First-principles data

At the scalar-relativistic CCSD(T) level, an isolated neutral Se–Os atom pair (lowest-energy state found, classical scattering from the repulsive branch, as a function of c.m. collision energy) (remark: not checked against measurements) shows a transport cross-section σ_tr at E = 100 eV of 4.74 Å², a transport cross-section σ_tr at E = 300 eV of 3.12 Å², a transport cross-section σ_tr at E = 1000 eV of 1.76 Å² and a transport cross-section σ_tr at E = 3000 eV of 0.982 Å².

According to a collision-limit estimate on ωB97M-V//PBE0-D3(BJ), the gas-phase reaction MoOF3 → MoF3 + O (remark: not checked against measurements) has a log₁₀ of the upper-bound high-pressure-limit rate coefficient in s⁻¹ at 200 °C of -45.9, a log₁₀ of the upper-bound high-pressure-limit rate coefficient in s⁻¹ at 300 °C of -34.9 and a log₁₀ of the upper-bound high-pressure-limit rate coefficient in s⁻¹ at 400 °C of -27.3.

According to HSE06-D3(BJ)//r2SCAN+rVV10, the reaction N-H* + N-SiH2(NEt2)* → (N)2SiH2* + HNEt2 (later ligand exchange; following N-H* + SiH2(NEt2)2 → N-SiH2(NEt2)* + HNEt2; the grafted Si is bonded to one NH of the surface) on β-phase Si3N4(0001) with surface group densities of 6.0 nm⁻² (NH2) and 6.0 nm⁻² (NH) (1.50 nm² surface cell) (remark: r2SCAN+rVV10 missed its lab check on barriers) has a reaction barrier of 1.83 eV and a reverse reaction barrier relative to the adsorbed product state of 1.61 eV.

According to scalar-relativistic r2SCAN, an isolated neutral Si–Hf atom pair (lowest electronic state found, classical scattering, repulsive part of the potential, Hf projectile on a stationary Si target, lab-frame energy) (remark: not checked against measurements) has a nuclear stopping cross-section ε_n at an incident energy of 736 eV of 678 eV Å², a nuclear stopping cross-section ε_n at an incident energy of 2207 eV of 1240 eV Å², a nuclear stopping cross-section ε_n at an incident energy of 7355 eV of 2120 eV Å² and a nuclear stopping cross-section ε_n at an incident energy of 22066 eV of 3240 eV Å².

At the r2SCAN+rVV10 level, SF4 adsorbed on fluorinated monoclinic HfO2(-111), with 18.3 F per nm² (coverage 0.76 per nm², intact) (remark: partly dissociated, with a bond stretched by over 18%; the surface is metastable, as it has a lower form; at best metastable, as a reacted form is lower in r2SCAN+rVV10; a bond of the surface opens) shows a shortest F_ads–Hf_surf bond distance of 2.08 Å and a largest change in sulfur-fluorine bond length on adsorption of 0.447 Å.

At the HSE06 on r2SCAN geometries level, a Ga atom (neighbours O at 1.83, 1.83, 1.89 and 1.92 Å; nearest metal Zn at 2.85 Å; 4.58 Å from the defect) at an O vacancy holding one H (charge 0; as H on metal; the missing O was bonded to 3 Ga; nearest metals Ga at 1.3 Å, Ga at 1.7 Å, Ga at 2.8 Å, Ga at 3.3 Å and Ga at 3.5 Å) in amorphous gallium zinc oxide with an atomic Ga:Zn ratio of 5:1 (remark: not checked against measurements; a learned potential made the glass; this method's Ga and In couplings were 30 to 70% too small in two measured radicals; the isotropic part lacks core polarization; this form is never the stable one in HSE06) shows a ⁶⁹Ga isotropic HFC constant of 69.7 MHz, a ⁶⁹Ga hyperfine tensor principal component with the smallest absolute value of 65.7 MHz, a ⁶⁹Ga hyperfine principal value (intermediate in magnitude) of 66.1 MHz and a ⁶⁹Ga hyperfine tensor eigenvalue of greatest magnitude of 77.2 MHz.

At the scalar-relativistic r2SCAN level, an isolated pair of neutral Te and Tl atoms (lowest electronic state found, positive if the Tl end is positive) shows a dipole moment at a separation of 0.4 Å of -2.44 D, a dipole moment at a separation of 0.45 Å of 0.10 D, a dipole moment at a separation of 0.5 Å of 0.11 D, a dipole moment at a separation of 0.6 Å of -0.63 D, a dipole moment at a separation of 0.7 Å of -1.17 D and a dipole moment at a separation of 0.8 Å of -0.14 D.

At the rev-vdW-DF2//r2SCAN+rVV10 level, the reaction O-HfCl3* + H2Se → O-HfCl2(SeH)* + HCl (co-reactant's ligand exchange; following O-H* + HfCl4 → O-HfCl3* + HCl; the grafted Hf is bonded to one O and one OH of the surface) on α-cristobalite SiO2(101) with single silanols (one OH per surface Si) at 4.9 per nm² (1.63 nm² surface cell) (remark: r2SCAN+rVV10 missed its lab check on barriers; a lower path may exist) shows an activation energy from the adsorbed state of 0.87 eV, a TS energy vs. separated reactants of 0.43 eV, a reverse reaction barrier relative to the adsorbed product state of 0.16 eV and an overall reaction barrier, maximum energy rise from any state to a subsequent state, including product desorption of 1.03 eV.

According to r2SCAN-D4//ωB97X-D3(BJ), the GaHF2···BH2F product complex formed by gas-phase ligand exchange between GaF3 and BH3 (multiplicity: singlet) (remark: not checked against measurements) has an enthalpy at 298 K with respect to the infinitely separated reactants of -186.0 kJ mol⁻¹.

At the LC-ωPBE-D3(BJ)/SMD//B3LYP-D4 level, the cleavage of the Si–N bond of the silicon nitride cluster model Si(OH)3-N(SiH3)2 by NH3 in aqueous solution (3 added explicit waters, c(etchant) = 1 mol/L, along the associative path) (remark: this method missed its lab check; ωB97M-V's Si-N barriers are far below those from measured etch rates) shows an activation free energy at 25 °C (largest rise from the reactants or any earlier minimum) of 116.1 kJ mol⁻¹ and a per-bond log10 TST rate (rate in s⁻¹) for 1 M etchant at T = 25 °C of -7.5.

According to r2SCAN, interstitial Cu in wurtzite GaN in P63mc (charge +1) has a ⟨q_Bader⟩ over 3 N atoms at 2.0 Å from the defect centre of -1.58 e, a ⟨q_Bader⟩ over 6 Ga atoms at 2.4 Å from the defect centre of 1.58 e, a ⟨q_Bader⟩ over 3 N atoms at 2.7 Å from the defect centre of -1.59 e and a ⟨q_Bader⟩ over 3 N atoms at 3.7 Å from the defect centre of -1.61 e.

At the HSE06 level, a vacancy of Zr in ZrSiO4 in I41/amd (charge +1, spin 1/2, about C1 symmetry, nucleus: Zr with 8 O at 2.00 to 2.38 Å, 2.38 Å from the atom with the most spin) (remark: the state is in doubt; the isotropic part lacks core polarization) shows a ⁹¹Zr anisotropic hyperfine coupling constant b (A∥ = a + 2b) of 0.31 MHz.

At the rev-vdW-DF2 level, the Mo(CH2CHCH2)2 adsorbate on Mo(110) (remark: this method missed its lab check) shows an E_form (ref. Mo(s), CH4(g), H2(g)) of 3.16 eV.

According to r2SCAN, W on the Sc sublattice at the Σ5 (210)[001] symmetric tilt GB of Cu3Au-type Al3Sc (one segregated atom for every 1.12 nm² of boundary) (remark: not checked against measurements) has a ΔW_sep per solute atom (Rice-Wang), solute at the most stable site of either fracture surface, negative for embrittlement of -0.30 eV, a Δ(2γ_int), solute at its most stable site on either fracture surface of -0.04 J/m² and a free-surface segregation energy ΔE_seg^FS in Al3Sc, relative to the solute on a substitutional bulk site, for the most stable site on either fracture surface (negative = segregation favored) of -0.74 eV.

At the harmonic transition-state theory on optB88-vdW//rev-vdW-DF2 level, *Al(CH3)I2 → *Al(CH3)I + *I on Al3Ta(110) (Al-terminated) (remark: the same calculation in rev-vdW-DF2 missed its lab check on barriers) shows a log10 of the rate constant of the forward reaction in s⁻¹ at 200 °C of 9.5, a log10 of the rate constant of the forward reaction in s⁻¹ at 300 °C of 10.0, a log10 of the rate constant of the forward reaction in s⁻¹ at 400 °C of 10.4, a base-10 logarithm of the per-site reverse rate constant in s⁻¹ at 300 °C and unit coverages of 11.7 and a log10 of the reactive sticking probability at 300 °C of 0.0.

At the ωB97M-V/SMD//B3LYP-D4 level, the aqueous cleavage of the Si-N bond of Si(OH)3-NH2 (a cluster model of silicon nitride) by water (2 further explicit waters, in pure water, associative path) (remark: this method missed its lab check; the change with temperature is unreliable; ωB97M-V's Si-N barriers are far below those from measured etch rates) shows an activation free energy at 80 °C (largest rise from the reactants or any earlier minimum) of 70.5 kJ mol⁻¹, a decadic logarithm of the Eyring–Polanyi rate per bond in s⁻¹ at 80 °C in neat water of 2.4, an activation free energy at 160 °C (largest rise from the reactants or any earlier minimum) of 85.6 kJ mol⁻¹ and a decadic logarithm of the Eyring–Polanyi rate per bond in s⁻¹ at 160 °C in neat water of 2.6.

According to r2SCAN molecular dynamics, the recoil ejection of Cu from the surface of clean Cu(110) (kick along the outward normal to the Cu atom, which has 11 Cu-Cu bonds to the surface and lies 1.14 Å below the highest atom, 0.72 nm² cell at 0 K, one trajectory after a recoil of 5.978 eV) has a Cu restoring force (t = 98.04 fs) of 1.56 eV/Å, a Cu restoring force (t = 120.01 fs) of 1.32 eV/Å, a Cu restoring force (t = 147.49 fs) of 1.01 eV/Å, a Cu restoring force (t = 175.93 fs) of 0.51 eV/Å and a Cu restoring force (t = 217.78 fs) of 0.13 eV/Å.

At the r2SCAN-D4/SMD//B3LYP-D4 level, the aqueous cleavage of the Ga-O bond of Ga(OH)2(H2O)-OSn(OH)3 (a cluster model of an oxide of In, Ga, Zn or Sn, such as IGZO or ITO) by H2O2 (keeping its O-O bond) (with 3 extra explicit water molecules and 1 M etchant, route where the new group first attaches to the metal) (remark: this method missed its lab check; includes the metal's uptake of water; the metal may hold too few waters; forms with a further bridge, which can be much lower, were left out) shows a free energy of the pre-reaction complex with respect to the isolated reactants at 25 °C of -66.3 kJ mol⁻¹, an activation free energy ΔG‡ from the isolated reactants to TS1 at 25 °C (H transfer with formation of the Ga-O bond) of -31.5 kJ mol⁻¹, a Gibbs free energy of the intermediate (bond intact, new non-water ligand on the metal) relative to the separated reactants at 25 °C of -73.9 kJ mol⁻¹, a Gibbs free energy change ΔG on going from the separated reactants to the second TS (Ga–O scission) at 25 °C of -14.2 kJ mol⁻¹ and a Gibbs free energy change from the separated reactants to the product complex at 25 °C of -40.6 kJ mol⁻¹.

According to harmonic transition-state theory on r2SCAN+rVV10//rev-vdW-DF2, the reaction IrCl(CO)3* + Si* → Ir(CO)3* + SiCl* on Si-terminated IrSi(011) (axes b < a < c) (remark: the same calculation in rev-vdW-DF2 missed its lab check on barriers) has a log10 k_fwd (s⁻¹ per site, unit coverages) at 200 °C of 3.2, a log10 k_fwd (s⁻¹ per site, unit coverages) at 300 °C of 4.9, a log10 k_fwd (s⁻¹ per site, unit coverages) at 400 °C of 6.0 and a base-10 logarithm of the per-site reverse rate constant in s⁻¹ at 300 °C and unit coverages of -1.1.

According to harmonic transition-state theory on r2SCAN+rVV10//rev-vdW-DF2, the reaction WCp2* + O* → W(Cp)* + cyclo[CH(O)CHCHCHCH]* on W(110) (remark: the same calculation in rev-vdW-DF2 missed its lab check on barriers; the saddle is only one stage's, and another may be higher; DFT didn't follow the whole path) has a log10 k_fwd (s⁻¹ per site, unit coverages) at 200 °C of -14.6, a log10 k_fwd (s⁻¹ per site, unit coverages) at 300 °C of -9.9, a log10 k_fwd (s⁻¹ per site, unit coverages) at 400 °C of -6.5 and a base-10 logarithm of the per-site reverse rate constant in s⁻¹ at 300 °C and unit coverages of 5.6.

At the rev-vdW-DF2 level, atomic H adsorbed on Al/Ir-terminated IrAl(110) precovered with 3.9 Al per nm² (surface cell area 1.02 nm²) (remark: this method missed its lab check on clean surfaces) shows a formation energy with H2(g) as the reference state of -0.62 eV and a change in adsorption energy relative to the clean surface (positive = weaker binding) of 0.00 eV.

At the r2SCAN+rVV10 level, rock salt-type Ga0.75Sc0.25N:Y (2.08% of cations) (cell and ions relaxed to zero stress, single Ga35Sc12YN48 SQS cell) shows an ECN of N of 5.9 and an average length of bonds to N of 2.146 Å.

According to G0W0@r2SCAN + r2SCAN relaxation energies, a B-on-O substitution in monoclinic zirconia in No. 14 (Wyckoff position 4e, coordinated by 3 Zr and 1 O at an average distance of 2.21 Å) (remark: an unsure finite-size correction; the host's gap may be too narrow; not converged with the cell's size; not checked against measurements) has a (+5/+3) CTL above the VBM of 3.31 eV.

At the DD-PBE0 on HSE06 geometries level, an In-on-Si substitution in 4H-silicon carbide in No. 186 (4H polytype, charge 0, spin 1/2, on the hexagonal site of Si, about C1 symmetry, nucleus: In with 4 C at 2.10 to 2.18 Å, part of the defect, 2.18 Å from the atom with the most spin) shows a NQCC of ¹¹⁵In of 302 MHz and a Voronoi atomic spin population ρ of 0.042 electrons.